Computed values

| crystal | space group | method | remark | directionally averaged hole effective mass (harmonic mean) [m0] |
|---|---|---|---|---|
| C6HBr2N3O6 | C2 | rVV10 | doubtful | 2.922 |